Relaxed structures from a DFT study of Fe on Al's site at the 1/2⟨110⟩ 60° dislocation in Al (Fm-3m)

They can include metastable forms and reference structures, such as a clean host or a free molecule. Learned potentials proposed many of the starting structures, and made any amorphous part.

The defect in the dipole's cell (Al629Fe, net moment 0.4 μB), relaxed in PBEsol with the first 429 atoms held:
630
Lattice="43.3893 0 -0.7098 1.2841 27.7781 0.7352 0 0 8.5178" pbc="T T T"
Al 25.912 0.876 -0.267
Al 20.826 1.059 -0.305
Al 22.583 3.271 -0.233
Al 24.313 5.518 -0.17
Al 21.109 7.94 -0.125
Al 22.811 10.21 -0.08
Al 24.48 12.485 -0.044
Al 26.127 14.764 -0.018
Al 29.335 19.42 0.063
Al 27.115 21.808 0.186
Al 3.698 10.674 0.251
Al 32.484 21.824 0.323
Al 28.861 24.051 0.342
Al 23.665 24.211 0.286
Al 25.457 26.413 0.371
Al 30.59 26.328 0.469
Al 34.118 24.101 0.629
Al 2.873 1.386 0.794
Al 4.491 3.717 0.83
Al 37.713 21.954 0.808
Al 39.265 24.295 0.781
Al 44.328 24.488 0.819
Al 41.233 19.77 0.943
Al 42.745 22.14 0.854
Al 8.019 1.49 0.991
Al 23.372 0.953 1.127
Al 18.273 1.177 1.109
Al 13.153 1.408 1.09
Al 9.747 3.768 1.118
Al 6.125 5.994 1.135
Al 36.403 19.545 1.119
Al 25.104 3.194 1.203
Al 20.053 3.373 1.179
Al 14.944 3.61 1.175
Al 21.814 5.596 1.242
Al 16.768 5.804 1.251
Al 11.492 6.012 1.274
Al 23.559 7.853 1.292
Al 18.676 8.045 1.302
Al 13.914 8.303 1.338
Al 9.278 8.399 1.398
Al 20.391 10.314 1.353
Al 15.6 10.571 1.396
Al 22.07 12.585 1.393
Al 17.28 12.84 1.433
Al 23.725 14.857 1.426
Al 31.666 19.453 1.421
Al 10.841 10.766 1.463
Al 12.485 13.056 1.479
Al 18.94 15.113 1.468
Al 14.131 15.335 1.505
Al 9.285 15.421 1.545
Al 25.39 17.122 1.455
Al 20.624 17.385 1.509
Al 15.8 17.611 1.541
Al 27.021 19.411 1.516
Al 2.543 26.828 1.519
Al 4.59 8.361 1.597
Al 6.091 10.733 1.584
Al 7.673 13.087 1.55
Al 4.438 15.35 1.617
Al 1.169 17.57 1.647
Al 6.042 17.709 1.586
Al 10.927 17.733 1.557
Al 22.338 19.655 1.564
Al 2.744 19.945 1.594
Al 17.502 19.881 1.586
Al 12.593 20.028 1.586
Al 7.667 20.05 1.58
Al 29.827 21.796 1.633
Al 24.432 21.901 1.617
Al 19.306 22.127 1.638
Al 4.342 22.299 1.57
Al 14.298 22.302 1.631
Al 9.317 22.37 1.6
Al 5.97 24.639 1.578
Al 7.621 26.969 1.622
Al 2.851 12.971 1.67
Al 26.252 24.1 1.717
Al 21.102 24.333 1.704
Al 16.026 24.549 1.694
Al 10.992 24.67 1.651
Al 12.698 26.944 1.728
Al 28.019 26.343 1.823
Al 22.895 26.523 1.777
Al 17.784 26.762 1.766
Al 31.489 24.067 1.857
Al 35.144 21.873 2.079
Al 36.709 24.197 2.152
Al 41.802 24.394 2.223
Al 5.437 1.463 2.298
Al 43.678 19.864 2.326
Al 40.24 22.048 2.268
Al 7.12 3.751 2.441
Al 42.132 17.473 2.403
Al 38.805 19.665 2.425
Al 20.826 1.059 2.534
Al 15.714 1.298 2.523
Al 10.59 1.477 2.476
Al 25.912 0.876 2.572
Al 22.583 3.271 2.606
Al 17.508 3.488 2.596
Al 12.357 3.721 2.583
Al 24.312 5.518 2.669
Al 19.304 5.694 2.663
Al 14.176 5.92 2.684
Al 8.78 6.023 2.666
Al 21.109 7.94 2.714
Al 16.274 8.166 2.736
Al 34.022 19.457 2.706
Al 11.592 8.408 2.785
Al 22.811 10.21 2.76
Al 17.988 10.436 2.791
Al 13.221 10.698 2.846
Al 24.48 12.485 2.796
Al 19.672 12.708 2.832
Al 26.127 14.764 2.822
Al 27.771 17.053 2.838
Al 6.946 8.365 2.88
Al 8.466 10.761 2.934
Al 14.886 12.964 2.875
Al 10.078 13.096 2.929
Al 21.332 14.981 2.868
Al 16.541 15.235 2.907
Al 11.711 15.399 2.942
Al 23.012 17.25 2.905
Al 18.22 17.507 2.947
Al 29.335 19.42 2.902
Al 5.264 13.044 3.023
Al 6.861 15.402 2.995
Al 3.602 17.651 3.031
Al 8.484 17.739 2.988
Al 13.367 17.689 2.969
Al 24.698 19.518 2.963
Al 19.935 19.776 2.998
Al 5.204 20.01 3.003
Al 15.051 19.967 3.008
Al 10.131 20.057 3.002
Al 27.115 21.808 3.026
Al 1.852 22.226 2.984
Al 6.83 22.35 3.002
Al 11.806 22.353 3.037
Al 3.457 24.572 2.968
Al 8.481 24.676 3.034
Al 5.082 26.911 2.983
Al 3.698 10.674 3.091
Al 2.017 15.271 3.087
Al 21.842 22.017 3.05
Al 16.796 22.224 3.058
Al 23.665 24.211 3.125
Al 18.557 24.448 3.121
Al 13.506 24.626 3.097
Al 10.161 26.978 3.105
Al 32.484 21.824 3.162
Al 28.861 24.051 3.181
Al 25.457 26.413 3.21
Al 20.337 26.644 3.191
Al 15.237 26.868 3.173
Al 30.59 26.328 3.308
Al 34.118 24.101 3.468
Al 2.873 1.386 3.633
Al 37.713 21.954 3.647
Al 39.265 24.295 3.62
Al 4.491 3.717 3.669
Al 42.745 22.14 3.694
Al 44.328 24.488 3.658
Al 8.019 1.49 3.83
Al 41.233 19.77 3.782
Al 18.273 1.177 3.948
Al 13.153 1.408 3.929
Al 23.372 0.953 3.966
Al 25.104 3.194 4.042
Al 20.053 3.373 4.018
Al 14.944 3.61 4.014
Al 9.747 3.768 3.958
Al 6.125 5.994 3.974
Al 36.403 19.545 3.958
Al 21.814 5.596 4.082
Al 16.768 5.804 4.09
Al 11.492 6.012 4.114
Al 23.559 7.853 4.131
Al 18.676 8.045 4.142
Al 13.914 8.303 4.177
Al 9.278 8.399 4.238
Al 20.391 10.314 4.192
Al 15.6 10.571 4.235
Al 22.07 12.585 4.233
Al 10.841 10.766 4.302
Al 17.28 12.84 4.272
Al 12.485 13.056 4.318
Al 23.725 14.857 4.265
Al 18.94 15.113 4.308
Al 14.131 15.335 4.344
Al 25.39 17.122 4.294
Al 20.624 17.385 4.349
Al 31.666 19.453 4.26
Al 4.59 8.361 4.436
Al 6.091 10.733 4.423
Al 7.673 13.087 4.389
Al 9.285 15.421 4.384
Al 15.8 17.611 4.38
Al 6.042 17.709 4.425
Al 10.927 17.733 4.397
Al 27.021 19.411 4.355
Al 22.338 19.655 4.403
Al 2.744 19.945 4.433
Al 17.502 19.881 4.426
Al 12.593 20.028 4.425
Al 7.667 20.05 4.419
Al 4.342 22.299 4.409
Al 9.317 22.37 4.44
Al 5.97 24.639 4.417
Al 2.543 26.828 4.358
Al 2.851 12.971 4.509
Al 4.438 15.35 4.456
Al 1.169 17.57 4.487
Al 29.827 21.796 4.472
Al 24.432 21.901 4.456
Al 19.306 22.127 4.477
Al 14.298 22.302 4.47
Al 21.102 24.333 4.543
Al 16.026 24.549 4.533
Al 10.992 24.67 4.49
Al 7.621 26.969 4.461
Al 26.252 24.1 4.556
Al 22.895 26.523 4.617
Al 17.784 26.762 4.605
Al 12.698 26.944 4.567
Al 31.489 24.067 4.696
Al 28.019 26.343 4.662
Al 35.144 21.873 4.918
Al 36.709 24.197 4.991
Al 5.437 1.463 5.137
Al 40.24 22.048 5.107
Al 41.802 24.394 5.062
Al 42.132 17.473 5.243
Al 43.678 19.864 5.165
Al 10.59 1.477 5.316
Al 7.12 3.751 5.281
Al 38.805 19.665 5.265
Al 25.912 0.876 5.411
Al 20.826 1.059 5.374
Al 15.714 1.298 5.362
Al 22.583 3.271 5.445
Al 17.508 3.488 5.436
Al 12.357 3.721 5.422
Al 24.312 5.518 5.508
Al 19.304 5.694 5.502
Al 14.176 5.92 5.523
Al 8.78 6.023 5.506
Al 34.022 19.457 5.545
Al 21.109 7.94 5.553
Al 16.274 8.166 5.576
Al 11.592 8.408 5.624
Al 22.811 10.21 5.599
Al 17.988 10.436 5.63
Al 24.48 12.485 5.635
Al 6.946 8.365 5.72
Al 13.221 10.698 5.685
Al 19.672 12.708 5.671
Al 14.886 12.964 5.714
Al 26.127 14.764 5.661
Al 21.332 14.981 5.707
Al 16.541 15.235 5.746
Al 27.771 17.053 5.677
Al 23.012 17.25 5.744
Al 29.335 19.42 5.742
Al 8.466 10.761 5.773
Al 10.078 13.096 5.768
Al 6.861 15.402 5.835
Al 11.711 15.399 5.781
Al 18.22 17.507 5.787
Al 8.484 17.739 5.827
Al 13.367 17.689 5.809
Al 24.698 19.518 5.802
Al 19.935 19.776 5.837
Al 5.204 20.01 5.842
Al 15.051 19.967 5.847
Al 10.131 20.057 5.841
Al 1.852 22.226 5.823
Al 6.83 22.35 5.841
Al 3.457 24.572 5.807
Al 5.082 26.911 5.823
Al 3.698 10.674 5.93
Al 5.264 13.044 5.863
Al 2.017 15.271 5.926
Al 3.602 17.651 5.871
Al 27.115 21.808 5.865
Al 21.842 22.017 5.889
Al 16.796 22.224 5.897
Al 11.806 22.353 5.877
Al 13.506 24.626 5.936
Al 8.481 24.676 5.873
Al 10.161 26.978 5.945
Al 32.484 21.824 6.002
Al 28.861 24.051 6.02
Al 23.665 24.211 5.965
Al 18.557 24.448 5.96
Al 25.457 26.413 6.049
Al 20.337 26.644 6.031
Al 15.237 26.868 6.012
Al 30.59 26.328 6.147
Al 34.118 24.101 6.307
Al 2.873 1.386 6.472
Al 4.491 3.717 6.508
Al 37.713 21.954 6.486
Al 42.745 22.14 6.533
Al 39.265 24.295 6.459
Al 44.328 24.488 6.497
Al 41.233 19.77 6.622
Al 8.019 1.49 6.669
Al 23.372 0.953 6.806
Al 18.273 1.177 6.787
Al 13.153 1.408 6.769
Al 9.747 3.768 6.797
Al 6.125 5.994 6.814
Al 36.403 19.545 6.797
Al 25.104 3.194 6.882
Al 20.053 3.373 6.858
Al 14.944 3.61 6.853
Al 21.814 5.596 6.921
Al 16.768 5.804 6.929
Al 11.493 6.012 6.953
Al 23.559 7.853 6.971
Al 18.676 8.045 6.981
Al 13.914 8.303 7.016
Al 20.391 10.314 7.032
Al 9.278 8.399 7.077
Al 15.6 10.571 7.074
Al 10.841 10.766 7.142
Al 22.07 12.585 7.072
Al 17.28 12.84 7.112
Al 23.725 14.857 7.105
Al 18.94 15.113 7.147
Al 25.39 17.122 7.134
Al 31.666 19.453 7.1
Al 7.673 13.087 7.228
Al 12.485 13.056 7.157
Al 14.131 15.335 7.183
Al 9.285 15.421 7.223
Al 20.624 17.385 7.188
Al 15.8 17.611 7.219
Al 10.927 17.733 7.236
Al 27.021 19.411 7.194
Al 22.338 19.655 7.243
Al 4.342 22.299 7.248
Al 2.543 26.828 7.197
Al 4.59 8.361 7.275
Al 6.091 10.733 7.262
Al 2.851 12.971 7.348
Al 4.438 15.35 7.295
Al 1.169 17.57 7.326
Al 6.042 17.709 7.265
Al 2.744 19.945 7.273
Al 17.502 19.881 7.265
Al 12.593 20.028 7.264
Al 7.667 20.05 7.258
Al 29.827 21.796 7.312
Al 24.432 21.901 7.295
Al 19.306 22.127 7.316
Al 14.298 22.302 7.31
Al 9.317 22.37 7.279
Al 5.97 24.639 7.256
Al 10.992 24.67 7.33
Al 7.621 26.969 7.301
Al 26.252 24.1 7.396
Al 21.102 24.333 7.382
Al 16.026 24.549 7.372
Al 17.784 26.762 7.445
Al 12.698 26.944 7.406
Al 31.489 24.067 7.536
Al 28.019 26.343 7.502
Al 22.895 26.523 7.456
Al 35.144 21.873 7.758
Al 36.709 24.197 7.831
Al 40.24 22.048 7.947
Al 41.802 24.394 7.901
Al 5.437 1.463 7.977
Al 43.678 19.864 8.005
Al 7.12 3.751 8.12
Al 42.132 17.473 8.082
Al 38.805 19.665 8.104
Al 15.714 1.298 8.202
Al 10.59 1.477 8.155
Al 17.508 3.488 8.275
Al 12.357 3.721 8.262
Al 19.304 5.694 8.341
Al 8.78 6.023 8.345
Al 14.176 5.92 8.362
Al 16.274 8.166 8.415
Al 34.022 19.457 8.385
Al 11.592 8.408 8.464
Al 17.988 10.436 8.47
Al 13.221 10.698 8.524
Al 19.672 12.708 8.511
Al 21.332 14.981 8.546
Al 27.771 17.053 8.516
Al 6.946 8.365 8.559
Al 8.466 10.761 8.613
Al 14.886 12.964 8.553
Al 10.078 13.096 8.607
Al 16.541 15.235 8.586
Al 11.711 15.399 8.621
Al 23.012 17.25 8.583
Al 18.22 17.507 8.626
Al 13.367 17.689 8.648
Al 24.698 19.518 8.641
Al 3.457 24.572 8.647
Al 5.264 13.044 8.702
Al 6.861 15.402 8.674
Al 3.602 17.651 8.71
Al 8.484 17.739 8.667
Al 19.935 19.776 8.677
Al 5.204 20.01 8.681
Al 15.051 19.967 8.687
Al 10.131 20.057 8.68
Al 21.842 22.017 8.728
Al 1.852 22.226 8.663
Al 16.796 22.224 8.737
Al 6.83 22.35 8.681
Al 11.806 22.353 8.716
Al 8.481 24.676 8.713
Al 5.082 26.911 8.662
Al 2.017 15.271 8.766
Al 18.557 24.448 8.8
Al 13.506 24.626 8.776
Al 10.161 26.978 8.784
Al 20.337 26.644 8.87
Al 15.237 26.868 8.852
Al 42.272 10.448 -0.296
Al 39.007 12.642 -0.26
Al 30.993 0.854 -0.165
Al 27.621 3.15 -0.19
Al 35.869 7.873 -0.237
Al 40.735 8.044 -0.201
Al 37.448 10.255 -0.169
Al 34.183 12.437 -0.166
Al 36.066 0.998 -0.064
Al 32.642 3.182 -0.123
Al 37.659 3.355 -0.076
Al 29.303 5.452 -0.145
Al 34.261 5.513 -0.102
Al 39.208 5.702 -0.118
Al 26.027 7.791 -0.125
Al 30.972 7.773 -0.127
Al 27.693 10.083 -0.094
Al 32.608 10.082 -0.142
Al 29.332 12.394 -0.084
Al 30.946 14.725 -0.087
Al 41.146 1.194 -0.001
Al 42.725 3.526 -0.033
Al 2.202 8.271 0.344
Al 0.887 5.865 0.651
Al 35.737 26.433 0.667
Al 40.839 26.638 0.753
Al 42.99 15.171 1.012
Al 39.717 17.363 1.042
Al 41.416 12.75 1.097
Al 38.166 14.941 1.145
Al 28.451 0.843 1.194
Al 43.174 8.15 1.163
Al 39.867 10.339 1.192
Al 36.59 12.543 1.218
Al 34.916 17.132 1.209
Al 33.531 0.912 1.315
Al 30.136 3.15 1.266
Al 35.154 3.247 1.326
Al 26.815 5.469 1.262
Al 31.783 5.474 1.294
Al 36.724 5.632 1.31
Al 41.738 5.771 1.32
Al 28.503 7.763 1.297
Al 33.457 7.799 1.295
Al 38.272 7.964 1.262
Al 25.248 10.13 1.331
Al 30.148 10.078 1.31
Al 35.036 10.124 1.266
Al 31.76 12.398 1.304
Al 33.356 14.751 1.276
Al 38.597 1.106 1.39
Al 40.181 3.441 1.366
Al 26.903 12.42 1.358
Al 28.536 14.721 1.372
Al 30.147 17.054 1.366
Al 1.29 10.566 1.762
Al 33.174 26.357 2.002
Al 1.898 3.62 2.146
Al 38.292 26.537 2.14
Al 0.312 1.29 2.159
Al 3.457 5.946 2.212
Al 43.388 26.735 2.197
Al 43.828 12.868 2.448
Al 40.577 15.058 2.496
Al 37.313 17.245 2.537
Al 27.621 3.15 2.648
Al 37.446 10.254 2.643
Al 42.277 10.448 2.551
Al 39.007 12.643 2.584
Al 35.76 14.836 2.636
Al 30.992 0.854 2.678
Al 32.64 3.181 2.721
Al 29.304 5.452 2.702
Al 34.259 5.51 2.71
Al 39.212 5.704 2.747
Al 26.026 7.791 2.713
Al 30.973 7.772 2.725
Al 40.742 8.043 2.65
Al 27.693 10.082 2.739
Al 32.606 10.084 2.727
Al 34.181 12.439 2.689
Al 30.946 14.725 2.747
Al 32.526 17.077 2.714
Al 36.067 1.001 2.784
Al 41.144 1.193 2.833
Al 37.657 3.359 2.776
Al 42.725 3.526 2.806
Al 35.867 7.867 2.802
Al 29.332 12.395 2.755
Al 2.202 8.272 3.182
Al 0.885 5.867 3.485
Al 35.738 26.434 3.506
Al 40.838 26.637 3.592
Al 41.417 12.746 3.937
Al 42.987 15.167 3.854
Al 39.716 17.358 3.884
Al 28.456 0.847 4.035
Al 43.182 8.154 4.005
Al 39.831 10.321 4.036
Al 38.164 14.94 3.984
Al 30.138 3.156 4.106
Al 26.809 5.466 4.103
Al 31.829 5.492 4.142
Al 28.495 7.761 4.139
Al 30.132 10.08 4.149
Al 31.752 12.414 4.142
Al 36.588 12.498 4.064
Al 33.355 14.762 4.117
Al 34.916 17.139 4.051
Al 33.541 0.917 4.156
Al 38.595 1.099 4.231
Al 35.159 3.293 4.172
Al 40.193 3.425 4.202
Al 36.727 5.681 4.203
Al 41.754 5.771 4.158
Al 33.51 7.816 4.187
Al 38.234 7.945 4.151
Al 25.247 10.131 4.17
Al 35.038 10.077 4.157
Al 26.904 12.417 4.198
Al 28.538 14.722 4.211
Al 30.148 17.056 4.204
Al 1.295 10.569 4.604
Al 33.179 26.362 4.84
Al 0.309 1.289 4.997
Al 1.894 3.623 4.984
Al 38.291 26.534 4.98
Al 43.387 26.735 5.036
Al 3.461 5.944 5.051
Al 43.829 12.865 5.288
Al 40.573 15.049 5.335
Al 42.26 10.443 5.387
Al 38.999 12.629 5.419
Al 37.312 17.244 5.378
Al 31.001 0.862 5.516
Al 27.62 3.153 5.488
Al 29.32 5.458 5.539
Fe 35.883 7.861 5.533
Al 40.726 8.04 5.484
Al 37.384 10.15 5.497
Al 34.182 12.422 5.521
Al 35.761 14.82 5.471
Al 36.066 1.017 5.618
Al 32.657 3.201 5.559
Al 37.658 3.372 5.608
Al 42.731 3.522 5.645
Al 34.347 5.615 5.563
Al 39.278 5.662 5.575
Al 26.022 7.792 5.553
Al 30.992 7.779 5.558
Al 27.693 10.082 5.582
Al 32.549 10.124 5.553
Al 29.326 12.398 5.594
Al 30.946 14.725 5.589
Al 32.523 17.083 5.555
Al 41.144 1.193 5.674
Al 2.206 8.271 6.022
Al 0.885 5.868 6.326
Al 35.741 26.435 6.344
Al 40.841 26.634 6.431
Al 42.987 15.166 6.692
Al 39.715 17.358 6.722
Al 43.18 8.154 6.84
Al 41.415 12.744 6.774
Al 38.163 14.939 6.821
Al 28.456 0.847 6.872
Al 30.138 3.156 6.942
Al 26.81 5.466 6.939
Al 36.726 5.675 6.935
Al 33.504 7.816 6.92
Al 38.224 7.947 6.887
Al 35.043 10.07 6.888
Al 39.826 10.322 6.864
Al 36.59 12.496 6.888
Al 34.917 17.139 6.887
Al 33.539 0.916 6.992
Al 35.159 3.29 6.999
Al 40.192 3.428 7.047
Al 31.829 5.493 6.967
Al 41.753 5.77 7
Al 28.495 7.761 6.974
Al 25.247 10.13 7.01
Al 30.132 10.079 6.991
Al 26.904 12.417 7.037
Al 31.752 12.413 6.984
Al 33.356 14.762 6.953
Al 30.147 17.055 7.045
Al 38.598 1.098 7.066
Al 28.538 14.721 7.05
Al 1.293 10.57 7.439
Al 33.177 26.362 7.678
Al 0.31 1.29 7.837
Al 1.894 3.623 7.823
Al 38.291 26.533 7.816
Al 3.462 5.944 7.891
Al 43.387 26.733 7.876
Al 43.828 12.867 8.128
Al 40.577 15.055 8.173
Al 37.313 17.245 8.217
Al 35.762 14.836 8.305
Al 32.526 17.077 8.394

The defect in the perfect supercell (Al242Fe, net moment 0.2 μB), relaxed in PBEsol with the first 39 atoms held:
243
Lattice="22.1298 0 1.4196 12.2943 20.8642 1.4196 0 0 8.5178" pbc="T T T"
Al 7.377 6.955 1.42
Al 9.016 9.273 1.42
Al 8.196 4.637 2.839
Al 9.836 6.955 2.839
Al 6.557 9.273 2.839
Al 11.475 9.273 2.839
Al 18.032 11.591 2.839
Al 22.949 11.591 2.839
Al 19.671 13.91 2.839
Al 21.31 16.228 2.839
Al 7.377 6.955 4.259
Al 9.016 9.273 4.259
Al 20.491 11.591 4.259
Al 25.408 11.591 4.259
Al 22.13 13.91 4.259
Al 8.196 4.637 5.679
Al 9.836 6.955 5.679
Al 6.557 9.273 5.679
Al 11.475 9.273 5.679
Al 18.032 11.591 5.679
Al 22.949 11.591 5.679
Al 19.671 13.91 5.679
Al 21.31 16.228 5.679
Al 7.377 6.955 7.098
Al 9.016 9.273 7.098
Al 20.491 11.591 7.098
Al 25.408 11.591 7.098
Al 22.13 13.91 7.098
Al 8.196 4.637 8.518
Al 9.836 6.955 8.518
Al 6.557 9.273 8.518
Al 11.475 9.273 8.518
Al 18.032 11.591 8.518
Al 22.949 11.591 8.518
Al 19.671 13.91 8.518
Al 21.31 16.228 8.518
Al 20.491 11.591 9.937
Al 25.408 11.591 9.937
Al 22.13 13.91 9.937
Al 2.426 0.005 1.413
Al 7.37 0.002 1.421
Al 18.888 2.224 1.371
Al 4.086 2.321 1.416
Al 9.015 2.317 1.42
Al 13.938 2.313 1.42
Al 5.733 4.636 1.421
Al 10.658 4.63 1.418
Al 15.576 4.631 1.421
Al 17.221 6.942 1.417
Al 12.3 6.951 1.419
Al 13.934 9.273 1.42
Al 10.647 11.597 1.419
Al 15.572 11.592 1.42
Al 12.284 13.924 1.418
Al 13.929 16.233 1.422
Al 19.672 0.001 2.741
Al 4.894 0.006 2.839
Al 9.842 -0.001 2.84
Al 1.636 2.324 2.84
Al 6.548 2.32 2.839
Al 11.483 2.311 2.842
Al 16.438 2.287 2.826
Al 3.272 4.635 2.841
Al 13.122 4.63 2.84
Al 18.042 4.603 2.835
Al 22.951 4.635 2.837
Al 14.759 6.947 2.842
Al 19.677 6.942 2.836
Al 4.915 6.955 2.84
Al 24.587 6.951 2.838
Al 16.397 9.267 2.84
Al 21.315 9.268 2.84
Al 26.228 9.271 2.839
Al 8.192 11.596 2.841
Al 13.109 11.598 2.841
Al 27.867 11.595 2.837
Al 9.832 13.923 2.835
Al 14.746 13.918 2.842
Al 24.596 13.912 2.838
Al 29.51 13.919 2.837
Al 16.384 16.236 2.839
Al 26.237 16.237 2.837
Al 11.463 16.261 2.835
Al 31.146 16.276 2.834
Al 22.953 18.544 2.838
Al 13.069 18.577 2.828
Al 18.022 18.553 2.84
Al 27.912 18.562 2.833
Al 32.747 18.643 2.789
Al 24.604 20.857 2.836
Al 29.61 20.861 2.785
Al 21.32 2.329 2.854
Al 2.424 0.005 4.266
Al 7.37 0.001 4.258
Al 22.072 0.018 4.26
Al 4.084 2.32 4.265
Al 9.015 2.318 4.26
Al 13.959 2.314 4.259
Al 18.887 2.271 4.259
Al 5.732 4.638 4.258
Al 10.658 4.634 4.261
Al 15.585 4.615 4.258
Al 20.492 4.633 4.259
Al 17.224 6.931 4.259
Al 22.129 6.948 4.26
Al 12.295 6.95 4.26
Al 13.936 9.27 4.259
Al 18.854 9.264 4.259
Al 23.775 9.272 4.258
Al 10.652 11.6 4.259
Al 15.571 11.594 4.259
Al 12.283 13.932 4.259
Al 17.212 13.914 4.258
Al 27.048 13.912 4.256
Al 13.922 16.249 4.26
Al 18.848 16.231 4.256
Al 23.774 16.227 4.26
Al 28.686 16.23 4.254
Al 20.491 18.547 4.258
Al 25.422 18.544 4.253
Al 30.315 18.535 4.272
Al 15.547 18.55 4.259
Al 27.082 20.858 4.252
Al 4.902 0.007 5.682
Al 9.842 -0.002 5.678
Al 1.594 2.301 5.685
Al 6.553 2.32 5.68
Al 11.484 2.311 5.678
Al 16.437 2.287 5.689
Al 21.321 2.328 5.665
Al 3.27 4.627 5.681
Al 13.123 4.628 5.679
Al 18.044 4.604 5.683
Al 22.95 4.634 5.684
Al 14.761 6.946 5.676
Al 19.675 6.941 5.683
Al 4.91 6.952 5.679
Al 24.588 6.951 5.682
Al 16.397 9.266 5.677
Al 21.314 9.267 5.677
Al 26.228 9.274 5.679
Al 8.191 11.596 5.678
Al 13.11 11.597 5.677
Al 27.861 11.592 5.68
Al 9.83 13.921 5.682
Al 14.747 13.917 5.676
Al 24.591 13.909 5.678
Al 29.507 13.915 5.678
Al 16.385 16.233 5.678
Al 26.235 16.229 5.678
Al 31.144 16.231 5.679
Al 11.464 16.261 5.683
Al 22.958 18.545 5.679
Al 27.871 18.539 5.678
Al 13.069 18.576 5.691
Al 18.023 18.554 5.676
Al 32.749 18.593 5.678
Al 29.564 20.845 5.677
Al 24.612 20.858 5.679
Al 19.669 -0.002 5.777
Al 2.411 -0.001 7.099
Al 7.375 0.001 7.098
Al 18.887 2.222 7.148
Al 4.071 2.31 7.098
Al 9.018 2.317 7.098
Al 13.939 2.313 7.097
Al 5.734 4.632 7.099
Al 10.657 4.629 7.098
Al 15.578 4.63 7.096
Al 20.49 4.588 7.104
Al 17.222 6.94 7.099
Al 22.126 6.944 7.101
Al 12.299 6.951 7.099
Al 13.935 9.272 7.097
Al 18.859 9.267 7.099
Al 23.769 9.268 7.101
Al 10.648 11.595 7.101
Al 15.573 11.591 7.098
Al 12.285 13.922 7.101
Al 17.207 13.913 7.099
Al 27.049 13.912 7.1
Al 13.93 16.232 7.097
Al 18.848 16.235 7.099
Al 23.774 16.228 7.097
Al 28.685 16.228 7.1
Al 20.492 18.548 7.097
Al 25.42 18.544 7.102
Al 30.317 18.535 7.084
Al 15.569 18.55 7.097
Al 27.08 20.859 7.104
Al 22.027 0.004 7.153
Al 4.902 0.006 8.516
Al 9.837 -0.001 8.518
Al 14.801 0 8.517
Fe 19.672 0.002 8.522
Al 21.247 2.223 8.52
Al 1.595 2.299 8.514
Al 6.554 2.321 8.517
Al 11.483 2.311 8.518
Al 16.372 2.326 8.518
Al 3.27 4.626 8.518
Al 13.116 4.633 8.516
Al 18.042 4.59 8.518
Al 22.938 4.616 8.519
Al 14.762 6.947 8.517
Al 19.677 6.926 8.517
Al 24.581 6.944 8.52
Al 4.911 6.951 8.519
Al 16.395 9.268 8.517
Al 21.311 9.267 8.519
Al 26.226 9.27 8.52
Al 8.196 11.596 8.517
Al 13.112 11.595 8.518
Al 27.867 11.597 8.518
Al 9.83 13.938 8.518
Al 14.744 13.917 8.518
Al 24.596 13.912 8.517
Al 29.509 13.92 8.519
Al 16.391 16.231 8.52
Al 26.237 16.237 8.518
Al 11.465 16.274 8.518
Al 31.146 16.275 8.521
Al 13.136 18.537 8.517
Al 22.952 18.544 8.519
Al 18.024 18.554 8.517
Al 27.91 18.564 8.522
Al 24.604 20.858 8.519
Al 32.748 18.64 8.566
Al 29.604 20.86 8.569
Al 22.031 0.006 9.886
Al 20.49 4.588 9.934
Al 22.126 6.943 9.937
Al 18.858 9.269 9.935
Al 23.768 9.266 9.937
Al 17.208 13.913 9.937
Al 27.055 13.919 9.936
Al 18.849 16.236 9.938
Al 23.772 16.232 9.936
Al 28.698 16.247 9.936
Al 20.488 18.548 9.937
Al 15.568 18.55 9.938
Al 25.435 18.553 9.937
Al 30.389 18.64 9.936
